Calculated properties

According to r²SCAN on HSE06 geometries, Cu on Mg's site in MgO in Fm-3m (charge 0, spin 1/2, about D4h symmetry) has a total spin population on the Cu atoms of 0.69 electrons, a total spin population on the Mg atoms of 0.01 electrons and a total spin population on the O atoms of 0.31 electrons.

At the HSE06 hybrid DFT level, B replacing Ge neighboring F at an interstitial site in zinc-blende SiGe (an ordered alloy, charge -1, spin 1/2, about Cs symmetry, nucleus: Ge with 1 F at 2.24 Å and 3 Si at 2.35 to 2.36 Å, with the most spin) (remark: this charge is never the stable one; probably depends on the cell's size; the isotropic part lacks core polarization) shows an isotropic component of the germanium-73 hyperfine tensor of -64.2 MHz and a uniaxial part (A∥ − A_iso)/2 of the Ge-73 hyperfine tensor of -16.7 MHz.

At the r²SCAN+rVV10 level, the reaction SiH3(NSi2H6) → SiH3* + NSi2H6* (dissociative adsorption) on bare monoclinic HfO2(-111) (1.31 nm² cell) (remark: not checked against measurements) shows an E(pre-reaction complex) − E(surface) − E(gas-phase reactant) of -1.76 eV and a ΔE_rxn (separated reactants → product) of -2.25 eV.

At the r2SCAN meta-GGA level, C interstitial at the 90° Shockley partial dislocation in germanium in Fd-3m, no. 227 (Burgers vector 1/6⟨112⟩, line along ⟨110⟩, glide plane (111), core structure: glide set, with the double-period reconstruction, one defect per 16.1 Å of line) shows a shortest interatomic distance from C in the bulk crystal (charge state 0) of 1.83 Å, a Löwdin charge of C in the bulk, charge state 0 of -0.85 e and a V_rel in bulk (charge state 0) of 12.7 Å³.

At the transition-state theory on r²SCAN+rVV10 level, a single Pt adatom on 3%-biaxially-tensile-strained monolayer WS2 (remark: this method missed its lab check on barriers) shows a hopping rate per path in the easiest direction at 25 °C of 4.5 s⁻¹, a hopping rate per path in the easiest direction at 100 °C of 1200 s⁻¹, a hopping rate per path in the easiest direction at 250 °C of 700000 s⁻¹ and a hopping rate per path in the easiest direction at 400 °C of 2.4e+07 s⁻¹.

At the PBEsol on r²SCAN geometries level, Na diffusion by exchange with a vacancy in zirconium(IV) carbide in Fm-3m, no. 225 (substitutional on the Zr site, paired with a Zr vacancy, chemical potentials limited by the elemental phases or spontaneous vacancy formation, competing compounds neglected) (remark: the same calculation in r2SCAN missed its lab check; diffusion in real samples may be far faster) shows a Q with thermal equilibrium vacancies (Zr-rich limit) of 9.99 eV and a Q with thermal equilibrium vacancies (C-rich limit) of 9.02 eV.

At the harmonic transition-state theory on optB88-vdW//rev-vdW-DF2 level, the reaction Al(N(CH3)2)* → Al* + N(CH3)2* on Al/Cu-terminated η2-CuAl(001) (axes b < c < a) (remark: the same calculation in rev-vdW-DF2 missed its lab check on barriers) shows a decadic logarithm of the forward rate coefficient in s⁻¹ at 200 °C of 5.2, a decadic logarithm of the forward rate coefficient in s⁻¹ at 300 °C of 6.8, a decadic logarithm of the forward rate coefficient in s⁻¹ at 400 °C of 7.9 and a common logarithm of the rate constant of the back reaction in s⁻¹ per site, at 300 °C and unit coverages of 8.1.

At the r2SCAN meta-GGA level, interstitial Sn (Sn_{i}) diffusion in niobium(III) nitride in P-6m2, no. 187 shows a q_Bader(Sn) at the transition state of 0.39 e, a Sn magnetic moment at the saddle point of 0 μB, a V_rel (saddle point) of 30.0 Å³, a d_min(Sn-N) at the TS of 2.00 Å and a d_min(Sn-Nb) at the TS of 2.39 Å.

According to PBE0-D3(BJ) on r²SCAN+rVV10 geometries, the reaction Si-O + NH3 → Si-NH2 + H-O of one molecule with one Si-O bond in amorphous phase of HfSiO4 (single site picked for low TS energy, d(Si–O) = 1.59 Å, attacked Si coordination 4 O, leaving O coordination 1 Si + 1 Hf, ∠Si–O–Hf = 117°) (remark: the same calculation in r2SCAN+rVV10 missed its lab check on reaction energies; a learned potential made the glass; other bonds change too; the search is unsure in glasses with a metal; the attacked bond doesn't fully break) has a ΔE_r with respect to the isolated gas molecule and the empty glass host (exothermic if < 0) of -0.33 eV.

At the HSE06 band edges on the r²SCAN+rVV10 line-up level, a metal–ferroelectric–metal stack (P4mm KNbO3 (001) film, VN (001) electrodes, short-circuited) (17 cation planes thick, ending in KO, rock-salt VN strained to fit the film, started as one domain, polarity named as it started) (remark: this method missed its lab check; the film split into two opposed domains, so its polarization and field are only means; carriers spilled into the film in r2SCAN+rVV10, so barriers and fields reflect a pinned band edge, not the interface; rough, as the potential in the film isn't linear) shows an E_C − E_F at the interface that the polarisation points away from of -0.29 eV, an n-type Schottky barrier with polarisation pointing towards the interface of -0.31 eV, a p-type Schottky barrier with polarisation pointing away from the interface of 3.16 eV and a hole barrier Φ_h at the interface with positive bound polarization charge of 3.18 eV.

According to r²SCAN ΔSCF, N replacing O neighboring Ti replacing Hf in hafnium zirconate in Pc, no. 7 (polar orthorhombic phase, Hf and Zr in alternate (001) planes, charge -1, on the O site with 2 Hf at 2.12 to 2.24 Å and 2 Zr at 2.15 to 2.26 Å, atom: Hf with 6 O at 2.08 to 2.27 Å and 1 N at 2.23 Å, 2.2 Å from the defect) (remark: such values missed their lab check, which had only other elements; the frozen core may make Hf's shifts 10 to 20% too large) has a Hf 4f core-level shift relative to the perfect crystal of -0.44 eV, a Hf 4f BE shift due to initial-state effects, relative to the perfect lattice of -0.36 eV and a final-state contribution to the Hf 4f core-level shift relative to the perfect crystal of -0.08 eV.

At the r²SCAN+rVV10 level, the reaction O-SiMe3* + Ti(OiPr)4 → O-Ti(OiPr)3* + SiMe3(OiPr) (inhibitor's displacement; following O-H* + SiMe3(NMe2) → O-SiMe3* + HNMe2; the grafted Si is bonded to one O of the surface) on α-cristobalite SiO2(101) with 4.9 single silanols per nm² (1.63 nm² cell) shows a Bader charge of the reacting Si atom at the transition state of 3.01 e and a Bader charge of the reacting Ti atom at the transition state of 2.25 e.

At the rev-vdW-DF2 level, the reaction H2* + Cl* → HCl* + H* on Rh(211) precovered with 5.6 Cl per nm² (1.07 nm² cell) shows a d_TS(H–H) of the breaking bond of 1.77 Å, a r(H···Cl) of the newly forming bond in the transition structure of 1.33 Å, a magnitude of the imaginary vibrational wavenumber at the saddle point, slab kept rigid of 47 cm-1, a Bader charge on the adsorbate in the transition state (net) of -0.05 e and a ZPE correction to E_a,fwd of -0.04 eV.

According to PBEsol ΔSCF on HSE06 geometries, a Si atom (bonded to 1 H at 1.50 Å and 3 Si at 2.36 to 2.43 Å; bonded to the added H; 0.8 Å into the Si from the interface) at an O vacancy with added H (charge +1; 0.1 Å into the Si from the interface) in a stack of Si4O5N2 on (001) silicon (remark: atoms' shifts narrowly missed their lab check; one small model of the interface; the frozen core made Si's shifts 12% too large in test molecules) has an E_B(Si 2p, with defect) − E_B(Si 2p, same atom without defect) of -0.32 eV, a Si 2p chemical shift due to initial-state effects, relative to the same atom in the defect-free system of -0.25 eV and a core-hole screening contribution to the Si 2p shift with respect to the same atom in the absence of the defect of -0.07 eV.

At the DFT-LDA level, a bilayer of α-In2Se3-type Al2Se3 (fourfold side down) sliding from AbBcA BcCaB to AbBcA CaAbC stacking (site letters run upward through the stack, cations lowercase and anions uppercase) (remark: not checked against measurements; rough, as the gap is nearly or fully closed) shows a change in the electrostatic potential jump, upper minus lower vacuum of 8.8 mV, a magnitude of ΔP_2D/2 on switching (out-of-plane dipole per unit area) of 0.039 pC/m and a peak interlayer shear stress (out of AbBcA BcCaB stacking) of 302 MPa.

According to HSE06 hybrid DFT, Pd at an interstitial site in rutile germanium(IV) oxide has a r_min(Pd–O), charge state q = +4 of 1.89 Å, a r_min(Pd–O), charge state q = +3 of 1.89 Å, a r_min(Pd–O), charge state q = +2 of 1.89 Å, a r_min(Pd–O), charge state q = +1 of 1.95 Å and a r_min(Pd–O), charge state q = 0 of 1.98 Å.